Simulation summary

beta-trisilicon tetranitride (P63/m, hexagonal), pair made of a Si antisite on the N site and substitutional Ti on the Si site (SiN–TiSi), S = 3/2 center of charge +2 and roughly Cs symmetry, on the N site coordinated by 3 Si at 1.74 Å on average by r²SCAN on HSE06 geometries (remark: the ground state is unsure) → net spin magnetization summed over all N sites 0.36 electrons, net spin magnetization summed over all Si sites 0.50 electrons, net spin magnetization summed over all Ti sites 2.13 electrons